Calculated properties

Au5Ag4 in I4/mmm, #139, Ga incorporated on the Au sublattice (next to 4 Ag and 8 Au), site fraction 1/15 | DFT-HSE06 (remark: doubtful) | mean density of states in a window of roughly ±0.4 eV centred on EF 0.270 states/eV per atom
Pt2Cu2Al in R-3m, #166, Pd incorporated on the Pt sublattice, site fraction 1/14 | DFT-r2SCAN | mean density of states in a window of roughly ±0.4 eV centred on EF 0.539 states/eV per atom